Calculated properties

Na3Ca2ReO6 (space group C2/m) by r²SCAN shifted to the HSE06 gap -> RI (long-wavelength limit) 1.96, ε∞ 3.83, n(589 nm) 1.61, optical anisotropy Δn in the long-wavelength limit 0.123, birefringence value (Δn) at λ = 589 nm 0.779, photon energy at which the direct absorption coefficient reaches 1 μm⁻¹ 1.84 eV
NaLi3V4O12 (space group C2) by r²SCAN shifted to the HSE06 gap -> RI (long-wavelength limit) 1.97, ε∞ 3.87, n(589 nm) 2.03, optical anisotropy Δn in the long-wavelength limit 0.136, birefringence value (Δn) at λ = 589 nm 0.138, Abbe's number 23
Mg3FeO4 (space group P-1) by r²SCAN+U shifted to the HSE06 gap -> RI (long-wavelength limit) 1.82, ε∞ 3.31, n(589 nm) 1.85, optical anisotropy Δn in the long-wavelength limit 0.029, birefringence value (Δn) at λ = 589 nm 0.035, Abbe's number 37
Tm5(BO3)2F9 (space group C2/c) by r²SCAN shifted to the HSE06 gap -> RI (long-wavelength limit) 1.67, ε∞ 2.78, n(589 nm) 1.68, optical anisotropy Δn in the long-wavelength limit 0.028, birefringence value (Δn) at λ = 589 nm 0.029, Abbe's number 86
CdMnI4 (space group C2/m) by r²SCAN+U+rVV10 shifted to the HSE06 gap -> RI (long-wavelength limit) 2.21, ε∞ 4.87, n(589 nm) 2.31, optical anisotropy Δn in the long-wavelength limit 0.049, birefringence value (Δn) at λ = 589 nm 0.060, Abbe's number 16
Fr2KAt3 (space group P-3m1) by r²SCAN shifted to the HSE06 gap + SOC -> RI (long-wavelength limit) 1.84, ε∞ 3.40, n(589 nm) 1.93, optical anisotropy Δn in the long-wavelength limit 0.013, birefringence value (Δn) at λ = 589 nm 0.017, Abbe's number 12
Cs2PbCl3F (space group Immm) by r²SCAN shifted to the HSE06 gap + SOC -> RI (long-wavelength limit) 1.77, ε∞ 3.14, n(589 nm) 1.84, optical anisotropy Δn in the long-wavelength limit 0.159, birefringence value (Δn) at λ = 589 nm 0.221, Abbe's number 11
Rb2Na2HgAs2 (space group R-3m) by r²SCAN+rVV10 shifted to the HSE06 gap -> RI (long-wavelength limit) 2.41, ε∞ 5.83, n(589 nm) 2.94, optical anisotropy Δn in the long-wavelength limit 0.663, birefringence value (Δn) at λ = 589 nm 1.054, photon energy at which the direct absorption coefficient reaches 1 μm⁻¹ 1.82 eV